DFT (PBEsol) gives ordered Hf0.25Ti0.5Zr0.25O2 (space group Imm2) a polycrystalline shear modulus in the Voigt-Reuss-Hill approximation of 100.9 GPa, a Young's modulus (Voigt–Reuss–Hill average) of 262.4 GPa, a VRH Poisson's ratio of 0.300, a v_L (polycrystal) of 7.689 km/s and a transverse elastic wave velocity in the polycrystal of 4.112 km/s.
PET-OMat-S (machine-learned potential) predicts that MgYAlSi2 (space group P3m1) has a polycrystalline shear modulus in the Voigt-Reuss-Hill approximation of 43.27 GPa, a Young's modulus (Voigt–Reuss–Hill average) of 105.8 GPa, an elastic tensor component C11 of 124.4 GPa, an elastic tensor component C12 of 39.93 GPa, an elastic tensor component C13 of 36.79 GPa and an elastic tensor component C33 of 100.0 GPa.
r2SCAN meta-GGA predicts that full-Heusler Sr2AuBi has a polycrystalline shear modulus in the Voigt-Reuss-Hill approximation of 22.02 GPa, a Young's modulus (Voigt–Reuss–Hill average) of 55.52 GPa, an elastic tensor component C11 of 83.72 GPa, an elastic tensor component C12 of 16.15 GPa and an elastic tensor component C44 of 16.42 GPa.
DFT (PBEsol) predicts that Cd3Hg2STe4 (space group Imm2) has a polycrystalline shear modulus in the Voigt-Reuss-Hill approximation of 14.26 GPa, a Young's modulus (Voigt–Reuss–Hill average) of 38.66 GPa, a VRH Poisson's ratio of 0.356, a v_L (polycrystal) of 3.105 km/s, a transverse elastic wave velocity in the polycrystal of 1.469 km/s and a θ_D from elastic constants of 154.7 K.
PET-OMAD-S (machine-learned potential) predicts that Cd2MgS2Te (space group P3m1) has a polycrystalline shear modulus in the Voigt-Reuss-Hill approximation of 14.81 GPa, a Young's modulus (Voigt–Reuss–Hill average) of 40.37 GPa, an elastic tensor component C11 of 73.69 GPa, an elastic tensor component C12 of 39.90 GPa, an elastic tensor component C13 of 34.13 GPa and an elastic tensor component C33 of 79.24 GPa.
PET-OMAD-S (machine-learned potential) predicts that YAuZnIn (space group F-43m) has a polycrystalline shear modulus in the Voigt-Reuss-Hill approximation of 22.54 GPa, a Young's modulus (Voigt–Reuss–Hill average) of 62.08 GPa, an elastic tensor component C11 of 100.8 GPa, an elastic tensor component C12 of 76.00 GPa, an elastic tensor component C44 of 33.60 GPa and a VRH Poisson's ratio of 0.377.
DFT-LDA gives Hg3Ga3Te2SeI3 (space group P31m) a polycrystalline shear modulus in the Voigt-Reuss-Hill approximation of 12.95 GPa, a Young's modulus (Voigt–Reuss–Hill average) of 33.01 GPa, a frequency of the highest optical mode at Γ in the computed cell of 261.5 cm⁻¹ and a VRH Poisson's ratio of 0.275.
PET-OMAD-S (machine-learned potential) predicts that Cu2AgVTe4 (space group P-42m) has a polycrystalline shear modulus in the Voigt-Reuss-Hill approximation of 12.15 GPa, a Young's modulus (Voigt–Reuss–Hill average) of 31.33 GPa, a frequency of the highest optical mode at Γ in the computed cell of 278.2 cm⁻¹, a VRH Poisson's ratio of 0.289, a v_L (polycrystal) of 2.569 km/s and a transverse elastic wave velocity in the polycrystal of 1.399 km/s.
SevenNet-0 (machine-learned potential) predicts that ordered Cd0.6Hg0.4Se0.2Te0.8 (space group R3m) has a polycrystalline shear modulus in the Voigt-Reuss-Hill approximation of 9.73 GPa, a Young's modulus (Voigt–Reuss–Hill average) of 26.72 GPa, an elastic tensor component C11 of 50.39 GPa, an elastic tensor component C12 of 28.47 GPa, an elastic tensor component C13 of 26.11 GPa and an elastic tensor component C33 of 54.63 GPa.
PET-OMat-S (machine-learned potential) gives Cu4SnPbS6 (space group Cm) a polycrystalline shear modulus in the Voigt-Reuss-Hill approximation of 19.91 GPa, a Young's modulus (Voigt–Reuss–Hill average) of 53.84 GPa, a VRH Poisson's ratio of 0.352, a v_L (polycrystal) of 4.140 km/s, a transverse elastic wave velocity in the polycrystal of 1.979 km/s and a θ_D from elastic constants of 240.1 K.
DFT (PBEsol) predicts that K2CdBr4 (space group C2/m) has a polycrystalline shear modulus in the Voigt-Reuss-Hill approximation of 7.91 GPa, a Young's modulus (Voigt–Reuss–Hill average) of 20.12 GPa, a VRH Poisson's ratio of 0.272, a v_L (polycrystal) of 2.539 km/s, a transverse elastic wave velocity in the polycrystal of 1.421 km/s and a θ_D from elastic constants of 150.1 K.
PET-MAD-S 1.6 (machine-learned potential) gives Ti3Mo3IrAl (space group R3) a polycrystalline shear modulus in the Voigt-Reuss-Hill approximation of 85.32 GPa, a Young's modulus (Voigt–Reuss–Hill average) of 220.8 GPa, an elastic tensor component C11 of 287.9 GPa, an elastic tensor component C12 of 116.0 GPa, an elastic tensor component C13 of 133.2 GPa and an elastic tensor component C33 of 267.5 GPa.
MACE-MPA-0 (machine-learned potential) gives Ni4In7Sn (space group P-43m) a polycrystalline shear modulus in the Voigt-Reuss-Hill approximation of 35.94 GPa, a Young's modulus (Voigt–Reuss–Hill average) of 92.27 GPa, a frequency of the highest optical mode at Γ in the computed cell of 178.1 cm⁻¹, an alloy formation enthalpy from the Fm-3m parent compounds NiSn2 and NiIn2 of -12.87 meV atom⁻¹, a VRH Poisson's ratio of 0.283 and a v_L (polycrystal) of 3.879 km/s.
MACE-MPA-0 (machine-learned potential) gives YMgAl4 (space group F-43m) a polycrystalline shear modulus in the Voigt-Reuss-Hill approximation of 31.73 GPa, a Young's modulus (Voigt–Reuss–Hill average) of 82.98 GPa, an elastic tensor component C11 of 115.5 GPa, an elastic tensor component C12 of 50.10 GPa, an elastic tensor component C44 of 31.11 GPa and a VRH Poisson's ratio of 0.308.
DFT (PBEsol) gives MgCu2InGaS5 (space group Cm) a polycrystalline shear modulus in the Voigt-Reuss-Hill approximation of 26.75 GPa, a Young's modulus (Voigt–Reuss–Hill average) of 71.71 GPa, a frequency of the highest optical mode at Γ in the computed cell of 386.7 cm⁻¹, an alloy formation enthalpy from the Cm parent compounds MgCu2In2S5 and MgCu2Ga2S5 of 3.075 meV atom⁻¹, a VRH Poisson's ratio of 0.340 and a v_L (polycrystal) of 5.186 km/s.
PET-OMAD-S (machine-learned potential) predicts that ordered Hf0.5Zr0.5TaSi (space group I4mm) has a polycrystalline shear modulus in the Voigt-Reuss-Hill approximation of 47.00 GPa, a Young's modulus (Voigt–Reuss–Hill average) of 128.1 GPa, an elastic tensor component C11 of 180.8 GPa, an elastic tensor component C12 of 175.7 GPa, an elastic tensor component C13 of 97.16 GPa and an elastic tensor component C33 of 300.7 GPa.
PET-OMAD-S (machine-learned potential) predicts that LiScSe2 (space group R-3m) has a polycrystalline shear modulus in the Voigt-Reuss-Hill approximation of 29.72 GPa, a Young's modulus (Voigt–Reuss–Hill average) of 73.53 GPa, an elastic tensor component C11 of 105.5 GPa, an elastic tensor component C12 of 28.15 GPa, an elastic tensor component C13 of 23.35 GPa and an elastic tensor component C33 of 68.78 GPa.
PET-MAD-S 1.6+D3(BJ) (machine-learned potential) gives Na3LuCl6 (space group R3) a polycrystalline shear modulus in the Voigt-Reuss-Hill approximation of 9.98 GPa, a Young's modulus (Voigt–Reuss–Hill average) of 26.22 GPa, an elastic tensor component C11 of 34.43 GPa, an elastic tensor component C12 of 16.14 GPa, an elastic tensor component C13 of 18.62 GPa and an elastic tensor component C33 of 35.20 GPa.
DFT (PBEsol) predicts that Hg4Zn2SeTe5 (space group Cm) has a polycrystalline shear modulus in the Voigt-Reuss-Hill approximation of 16.27 GPa, a Young's modulus (Voigt–Reuss–Hill average) of 43.58 GPa, a VRH Poisson's ratio of 0.339, a v_L (polycrystal) of 3.022 km/s, a transverse elastic wave velocity in the polycrystal of 1.491 km/s and a θ_D from elastic constants of 158.3 K.
DFT (PBEsol) gives Ag2HgCl3I (space group P1) a polycrystalline shear modulus in the Voigt-Reuss-Hill approximation of 3.78 GPa, a Young's modulus (Voigt–Reuss–Hill average) of 10.43 GPa, a VRH Poisson's ratio of 0.381, a v_L (polycrystal) of 1.945 km/s and a transverse elastic wave velocity in the polycrystal of 0.854 km/s.
PET-OMat-S (machine-learned potential) predicts that Ni10SnSb (space group C2/m) has a polycrystalline shear modulus in the Voigt-Reuss-Hill approximation of 64.71 GPa, a Young's modulus (Voigt–Reuss–Hill average) of 173.2 GPa, a frequency of the highest optical mode at Γ in the computed cell of 278.1 cm⁻¹, an alloy formation enthalpy from the Cmmm parent compounds Ni5Sb and Ni5Sn of -0.928 meV atom⁻¹, a VRH Poisson's ratio of 0.338 and a v_L (polycrystal) of 5.301 km/s.
PET-OMat-S (machine-learned potential) gives Zr3PdAl3Ge2 (space group P-62m) a polycrystalline shear modulus in the Voigt-Reuss-Hill approximation of 23.49 GPa, a Young's modulus (Voigt–Reuss–Hill average) of 65.94 GPa, an elastic tensor component C11 of 126.8 GPa, an elastic tensor component C12 of 120.0 GPa, an elastic tensor component C13 of 86.45 GPa and an elastic tensor component C33 of 192.0 GPa.
PET-OMAD-S (machine-learned potential) predicts that CdO (space group P4_2/mnm) has a polycrystalline shear modulus in the Voigt-Reuss-Hill approximation of 15.42 GPa, a Young's modulus (Voigt–Reuss–Hill average) of 43.81 GPa, an elastic tensor component C11 of 94.98 GPa, an elastic tensor component C12 of 75.90 GPa, an elastic tensor component C13 of 96.86 GPa and an elastic tensor component C33 of 168.2 GPa.
MACE-MPA-0 (machine-learned potential) gives SrZn3O4 (space group Pm-3m) a polycrystalline shear modulus in the Voigt-Reuss-Hill approximation of 69.48 GPa, a Young's modulus (Voigt–Reuss–Hill average) of 178.4 GPa, an elastic tensor component C11 of 222.0 GPa, an elastic tensor component C12 of 95.62 GPa, an elastic tensor component C44 of 74.03 GPa and a VRH Poisson's ratio of 0.284.